methylated amorphous SiO₂ with 2.8 × 10¹⁴ Si-CH₃/cm² and 1.4 × 10¹⁴ OH/cm² (SiOCH model), reaction C2H3O2* + HCl → AcOH + Cl* at a full inhibitor layer of acetic acid (bound by AcOH + OH* → C2H3O2* + H2O; 0.7 per nm²), 1.45 nm² slab cell, gas phase at 10 Pa
functional: transition-state theory on ωB97M-V//r²SCAN+rVV10
remark: r2SCAN+rVV10 missed its lab check on layers' densities and losses; a higher saddle may lie on the way; one patch of a glass that a learned potential made; the saddle covers only part of the step; the slab may have a lower form
Arrhenius activation energy of the reaction from the adsorbed state at 250 °C: 0.79 eV
log10 of the surface reaction rate constant relative to the adsorbed state, k in s⁻¹, T = 250 °C: 2.9
log10 of the rate constant of the reverse reaction in s⁻¹ at 250 °C: 4.7
lg of the reactive collision probability at the surface at 250 °C: -9.1

clean tungsten (110) surface, reaction [C4H9S]* + Hf(MeCp)2Me(OMe) → Me* + [C4H9S]Hf(MeCp)2(OMe) (Hf(MeCp)2Me(OMe) = methoxo(methyl)bis(methylcyclopentadienyl)hafnium) at a full inhibitor layer of butanethiol (bound by BuSH → C4H9S* + ½ H2; 6.1 per nm²), 1.48 nm² surface unit cell
functional: optB88-vdW//r²SCAN+rVV10
remark: not checked against measurements; an inhibitor lifts off the surface, over an unknown barrier; from a constrained structure, not a true saddle
transition-state energy relative to the separated reactants: 8.28 eV
activation barrier from the adsorbed state: 9.04 eV

bare Cu(111), reaction HfCl4 → HfCl3* + Cl* at a full inhibitor layer of phenylphosphonic acid (bound by PhPO3H2 → PC6H6O3* + ½ H2; 4.7 per nm²), 1.48 nm² cell, gas at 10 Pa
functional: transition-state theory on r²SCAN+rVV10
remark: not checked against measurements; from a constrained structure, not a true saddle; the final products' energy is unknown; the inhibitors move aside, over an unknown barrier; the top may be a constrained point on the way into the layer; with estimated vibrations
log10 of net reaction events per site per second at 150 °C, disregarding competing reactions: -31.0
log10 of net reaction events per site per second at 250 °C, disregarding competing reactions: -25.0
log10 of net reaction events per site per second at 350 °C, disregarding competing reactions: -20.9

a-HfO₂ with a surface OH coverage of 6.7 per nm², HfCl4 adsorbed on a full inhibitor layer of CF3C2H4SH (bound by CF3C2H4SH + OH* → C3H4SF3* + H2O; 3.3 per nm²), less one molecule per cell,, 1.19 nm² slab cell, gas phase at 10 Pa
functional: transition-state theory on r²SCAN+rVV10
remark: not checked against measurements; one patch of a glass that a learned potential made; with estimated vibrations
log10 of the equilibrium fractional coverage by the intact molecule at 250 °C, ignoring reactions: 0.0

amorphous Al2O3 with 7.2 F per nm², bis(ethylcyclopentadienyl)ruthenium adsorbed on a full inhibitor layer of aniline (bound by aniline → aniline*; 0.9 per nm²), 1.11 nm² cell
functional: ωB97M-V//r²SCAN+rVV10
remark: not checked against measurements; one patch of a glass that a learned potential made; the slab has a lower form
energy of molecular adsorption, with negative values meaning bound: -0.98 eV

TiN (100), bare, reaction [C2H5S]* + Ru(tmm)(CO)3 → [C2H5S]Ru(tmm)(CO)2* + CO (Ru(tmm)(CO)3 = tricarbonyl(trimethylenemethane)ruthenium) at a full inhibitor layer of diethyl sulfide (bound by Et2S → C2H5S* + C2H5*; 2.2 per nm²), less one molecule per cell,, 1.78 nm² surface unit cell
functional: r²SCAN+rVV10
remark: a spectator ligand has slipped on or left its metal; an unconfirmed saddle
reacting Ru-S distance at the transition state: 2.47 Å
reacting Ru-C distance at the transition state: 2.77 Å

bare Ru(0001), reaction Ru(tmm)(CO)3 → Ru(tmm)(CO)2* + CO* (Ru(tmm)(CO)3 = tricarbonyl(trimethylenemethane)ruthenium) at a full inhibitor layer of 1-octanethiol (bound by OctSH → C8H17S* + ½ H2; 5.7 per nm²), 1.57 nm² cell
functional: r²SCAN+rVV10
remark: an unconfirmed saddle; the inhibitors move aside, over an unknown barrier
Bader partial charge on the reacting C atom in the transition-state structure: 0.77 e

clean molybdenum (110) surface, reaction Mo(CO)6 → Mo(CO)6* (between the inhibitors) at a full inhibitor layer of iodoethane (bound by EtI → C2H5* + I*; 2.6 per nm²), 1.54 nm² slab cell, gas phase at 10 Pa
functional: transition-state theory on r²SCAN+rVV10
remark: not checked against measurements; from a constrained structure, not a true saddle; the inhibitors move aside, over an unknown barrier; the top is only an upper limit; the top may be a constrained point on the way into the layer; with estimated vibrations
log10 of net reaction events per site per second at 150 °C, disregarding competing reactions: 1.8
log10 of net reaction events per site per second at 250 °C, disregarding competing reactions: 0.8
log10 of net reaction events per site per second at 350 °C, disregarding competing reactions: 0.2

amorphous WO3 with 4.1 OH per nm² (a model of tungsten's native oxide), carrying the product of O-H* + RuCpEt(CO)2 → O-Ru(C5H5)(CO)2* + C2H6, reaction Ru(C5H5)(CO)2* + H2 → RuH(CO)2* + CpH, 1.46 nm² slab cell, gas phase at 10 Pa
functional: transition-state theory on rev-vdW-DF2//r²SCAN+rVV10
remark: not checked against measurements; a lower path may exist; one patch of a glass that a learned potential made; other bonds change too; the precursor's own reaction is doubtful
log10 of net reaction events per site per second at 150 °C, disregarding competing reactions: -16.4
log10 of net reaction events per site per second at 250 °C, disregarding competing reactions: -12.3
log10 of net reaction events per site per second at 350 °C, disregarding competing reactions: -9.5
log10 of net reaction events per site per second at 450 °C, disregarding competing reactions: -7.5

β-Si3N4(0001) with 6.0 OH and 6.0 NH per nm², carrying the product of O-H* + Mo(PhEt)2 → O-Mo(PhEt)(PhEt·H)*, reaction Mo(PhEt)(PhEt·H)* + H2 → Mo(PhEt·H)(H2)* + PhEt (with the co-reactant's H-H bond parted), 1.50 nm² surface unit cell
functional: rev-vdW-DF2//r²SCAN+rVV10
remark: not checked against measurements; the reference surface relaxed to a lower form; the slab has a lower form; the surface rearranged as it relaxed
reaction energy to the fully separated products, referenced to the separated reactants: 0.36 eV